Q: What does r2SCAN+rVV10 give for amorphous Si68Mg32 oxynitride with 48% N (remark: a learned potential made the glass; this method failed its lab check; its conductivities tend to be low)?
A: The Allen–Feldman thermal conductivity κ_AF at T = 100 K is 0.496 W m-1 K-1, the Allen–Feldman thermal conductivity κ_AF at T = 150 K is 0.764 W m-1 K-1, the Allen–Feldman thermal conductivity κ_AF at T = 200 K is 0.959 W m-1 K-1, the Allen–Feldman thermal conductivity κ_AF at T = 250 K is 1.10 W m-1 K-1, the Allen–Feldman thermal conductivity κ_AF at T = 400 K is 1.34 W m-1 K-1 and the Allen–Feldman thermal conductivity κ_AF at T = 500 K is 1.42 W m-1 K-1.

Task: estimate the r2SCAN+rVV10 result for non-crystalline Si31Te51S18 (remark: a learned potential made the glass).
Answer: density 3.909 g/cm3, Young's modulus (Y) 15.656 GPa, mean coordination 2.633, average bond length 2.444 Å and formation energy E_f -0.147 eV/atom